Computed values

clean TiN(100), MoCl5 adsorbed on a full inhibitor layer of acetone (bound by acetone → C3H5O* + ½ H2; 3.4 per nm²), 1.78 nm² cell by r²SCAN+rVV10 → nearest-neighbor distance from the molecule's Mo to inhibitor C 2.37 Å, shortest Cl–Ti distance between the molecule and the surface (Cl in the molecule, Ti in the surface) 2.44 Å, height of the precursor's Mo relative to the undisturbed layer's topmost non-H atom 0.6 Å, net Bader charge of the adsorbed molecule -1.34 e